Calculated properties

HSE06 at r2SCAN's lattice predicts that carbon at the silicon position neighboring carbon at the oxygen position in alpha-quartz SiO2 (space group P3221) (charge +2, C1 symmetry, local vibrational mode: the 3rd highest of 4) (remark: its lab check passed, but had no case like this) has a harmonic wavenumber ν̃ of 1502 cm-1.
PBEsol gives the band of the symmetric C-H stretch of CH3 bonded to Si (one mode per cell) at the reacting site after the step SiH3CH3(g) → SiH2CH3* + H* (at the two atoms of one dimer (bare Si and bare Si)) on clean 2×1-reconstructed Si(001) surface (simulation cell of 2.4 nm²) (remark: the product may have lower forms) a band position (harmonic approximation) of 2953 cm-1.
HSE06 at r2SCAN's lattice predicts that an interstitial copper atom neighboring carbon at the oxygen position in monoclinic HfO2 (charge -1, at a 4-fold site of O, C1 symmetry, local vibrational mode: the only one) (remark: its lab check passed, but had no case like this; may lie within the host's longitudinal optical band) has a harmonic wavenumber ν̃ of 865 cm-1.
r2SCAN+rVV10 gives a gain peak (mostly the antisymmetric C-H stretch of CH3 bonded to N) in the infrared difference spectrum (after less before, reacting groups only, field normal to the surface, 20 cm-1 line width) of the step N-H* + HfCp(NMe2)3 → N-Hf(C5H5)(NMe2)2* + HNMe2 on β-Si3N4(0001) with surface densities of 6.0 nm⁻² for NH2 and 6.0 nm⁻² for NH (simulation cell of 1.5 nm²) (remark: such values missed their lab check in r2SCAN+rVV10; the product may have lower forms) a band position (harmonic approximation) of 2952 cm-1.
r2SCAN+rVV10 gives the band of the skeletal bend at Al bonded to six O (mixed with the antisymmetric Al-O stretch of O bonded to two Al and Hf; skeletal bend at Hf bonded to six O; one mode per cell) at the reacting site after the step O-H* + Hf(OMe)4 → O-Hf(OMe)3* + MeOH on α-Al2O3(0001) (hydroxylated, bridging OH: 15.3 nm⁻²) (simulation cell of 1.4 nm²) (remark: such values missed their lab check in r2SCAN+rVV10; the product may have lower forms; less sure, as it couples to atoms that were held) a band position (harmonic approximation) of 636 cm-1 and an ω_harm (D in place of H) of 626 cm-1.
PBEsol at r2SCAN's lattice gives B on Si's site next to interstitial H in 4H-SiC (space group P63mc) (4H polytype, charge 0, C3v symmetry, local vibrational mode: the highest of 3, mainly a stretch of C-H) an ω_harm (96-site cell, 1 k-point) of 2992 cm-1.
ωB97X-D3(BJ) gives gaseous Bi(OH)⁻ (doublet, anion of: hydroxobismuth) a harmonic frequency 1 of 3 (lowest to highest) of 468 cm-1, a harmonic frequency 2 of 3 (lowest to highest) of 819 cm-1 and a harmonic frequency 3 of 3 (lowest to highest) of 3902 cm-1.
HSE06 at r2SCAN's lattice gives B on Si's site in Si2N2O (space group Cmc21) (charge -1, C1 symmetry, local vibrational mode: the 2nd highest of 3, mostly of atoms other than the defect's B, in a phonon gap) (remark: its lab check passed, but had no case like this) a harmonic wavenumber ν̃ of 848 cm-1.
HSE06 at r2SCAN's lattice predicts that Al on Zr's site next to C on O's site in monoclinic ZrO2 (space group P21/c) (charge +3, at a 3-fold site of O, C1 symmetry, local vibrational mode: the 2nd highest of 3, mainly a stretch of O-C) (remark: its lab check passed, but had no case like this) has a harmonic wavenumber ν̃ of 1343 cm-1.
ωB97X-D3(BJ) predicts that gaseous MoO2 (name: molybdenum dioxide) has a harmonic frequency 1 of 3 (lowest to highest) of 290 cm-1, a harmonic frequency 2 of 3 (lowest to highest) of 990 cm-1 and a harmonic frequency 3 of 3 (lowest to highest) of 1055 cm-1.